Computed values

Calculations on La2SiO (space group P4/nmm) with r²SCAN yield a formation energy of -1.9 eV/atom.